We ran GGA-PBEsol on cubic CdF2 (ε_biax = -2.4% in the (001) plane) and found that its density is 6.589 g/cm³, its mean distance to the nearest neighbour is 2.310 Å, its shortest distance from Cd to its first shell of neighbours is 2.310 Å, its longest distance from Cd to its first shell of neighbours is 2.310 Å and its strain normal to the (001) plane is 1.997 %. Measurements on unstrained CdF2 (Fm-3m) find a density of 6.39 g/cm³.

We ran GGA-PBEsol on La3BePS4 in P-43m (ε_biax = +2% in the (001) plane) and found that its density is 4.258 g/cm³, its mean distance to the nearest neighbour is 2.455 Å, its shortest distance from S to its first shell of neighbours is 2.098 Å, its longest distance from S to its first shell of neighbours is 2.098 Å and its strain normal to the (001) plane is -2.152 %.

When CoHgBa2O4 in P4/mmm is calculated with GGA-PBEsol, the density is 7.108 g/cm³, the mean distance to the nearest neighbour is 2.149 Å, the lattice constant a is 3.756 Å, the lattice constant c is 9.905 Å and the mean distance from the Co site to its 4 nearest neighbours is 1.878 Å.

When NbTaP2 in Pmma is calculated with GGA-PBEsol, the density is 8.868 g/cm³, the mean distance to the nearest neighbour is 2.515 Å, the lattice constant a is 6.430 Å, the lattice constant b is 3.359 Å, the lattice constant c is 5.822 Å and the mean distance from the P site to its 6 nearest neighbours is 2.520 Å.